DFT (r2SCAN) gives monoclinic CoVO4 (P2/c, No. 13) (no spin) a formation energy of -1.95 eV per atom.

r2SCAN+rVV10 predicts that hexagonal CsCrF4 (P-62m, No. 189) has a magnetic moment of 0.00 μB per atom.

DD-r2SCANH with spin-orbit coupling predicts that Ba3GaS4Cl (Pnma) has a calculated band gap of 4.95 eV.

r2SCAN+D4 predicts that monoclinic (C4H14N2)(ClO4)2 (C2/m, No. 12) has a density of 1.74 g/cm³ and an energy above competing phases of 650 meV/atom.